Q: What does rev-vdW-DF2 give for the band of the rock of CH3 bonded to Al (the 2nd highest in wavenumber of 3 such; 2 modes per cell) at the reacting site after the step Si-H* + AlMe3 → Si-AlMe2* + CH4 on Si(100)-(2×1):H with one H bonded to each Si of every dimer (1.2 nm² cell) (remark: the product may have lower forms)?
A: The harmonic wavenumber (intensity-weighted mean) is 637 cm-1.

Task: estimate the rev-vdW-DF2 result for the band of the O-H stretch of hydrogen-bonded OH bonded to Si (the highest in wavenumber of 3 such; one mode per cell) at the reacting site before the step O-H* + SiMe3Cl → O-SiMe3* + HCl on amorphous SiO2 with 4.1 OH/nm² (1.5 nm² cell) (remark: such values missed their lab check in r2SCAN+rVV10; one small patch, and a learned potential made the glass).
Answer: harmonic wavenumber 3518 cm-1